Calculated properties

When cubic Sm3RbF10 [Fm-3m] is calculated with HSE06 hybrid DFT (remark: 4f levels left out), the calculated smallest direct band-gap energy E_g,dir is 9.00 eV. When triclinic Sb(N3)3 (antimony(III) azide) [P-1] is calculated with HSE06 hybrid DFT, the calculated smallest direct band-gap energy E_g,dir is 3.33 eV, the calculated E_g (with SOC) is 3.23 eV and the calculated smallest direct gap including spin–orbit coupling (SOC) is 3.28 eV. We ran HSE06 hybrid DFT on monoclinic InBaF5 [C2/c] and found that its calculated smallest direct band-gap energy E_g,dir is 7.26 eV and its calculated E_g (with SOC) is 7.25 eV. We ran HSE06 hybrid DFT on orthorhombic Ni(NO3)2 (nickel dinitrate) [Pmn21] and found that its calculated smallest direct band-gap energy E_g,dir is 4.71 eV. We ran HSE06 hybrid DFT on C15H17ClN2O [P-1] and found that its calculated smallest direct band-gap energy E_g,dir is 2.36 eV and its calculated E_g (with SOC) is 2.34 eV. When CaUGe2O7 [C2] is calculated with HSE06 hybrid DFT, the calculated smallest direct band-gap energy E_g,dir is 3.30 eV. When monoclinic CrPSe2S2 [C2/m] is calculated with HSE06 hybrid DFT, the calculated smallest direct band-gap energy E_g,dir is 1.95 eV. We ran r2SCAN meta-GGA on TlY(BO3)2 [R-3] and found that its calculated smallest direct band-gap energy E_g,dir is 3.49 eV and its calculated E_g (with SOC) is 2.85 eV. When Li2FeSiO4 [Pnma] is calculated with HSE06 hybrid DFT, the calculated smallest direct band-gap energy E_g,dir is 3.74 eV. When monoclinic SmNd2Na3Te6 [C2/m] is calculated with r2SCAN+rVV10 (remark: 4f levels left out), the calculated smallest direct band-gap energy E_g,dir is 1.91 eV, the calculated E_g (with SOC) is 1.08 eV and the calculated smallest direct gap including spin–orbit coupling (SOC) is 1.78 eV. When monoclinic C8H5F [P21] is calculated with r2SCAN+rVV10, the calculated smallest direct band-gap energy E_g,dir is 3.82 eV. We ran HSE06 hybrid DFT on monoclinic C11H7Cl2NS [P21] and found that its calculated smallest direct band-gap energy E_g,dir is 4.40 eV and its calculated E_g (with SOC) is 4.28 eV. We ran HSE06 hybrid DFT on K2MnCr2Se6 [C2/m] and found that its calculated smallest direct band-gap energy E_g,dir is 0.73 eV. When trigonal MnS2O6F2 (manganese(II) fluorosulfate) [P-3] is calculated with GW (G0W0 from r2SCAN), the calculated smallest direct band-gap energy E_g,dir is 7.88 eV, the calculated E_g (with SOC) is 7.81 eV, the quasiparticle residue at the top of the valence band is 0.79 and the QP renormalization factor Z_CBM is 0.87. When orthorhombic Mg2RhO5B [Pbam] is calculated with HSE06 hybrid DFT, the calculated smallest direct band-gap energy E_g,dir is 3.54 eV and the calculated E_g (with SOC) is 3.53 eV. When monoclinic CoAgKCl6 [C2] is calculated with HSE06 hybrid DFT, the calculated smallest direct band-gap energy E_g,dir is 1.36 eV.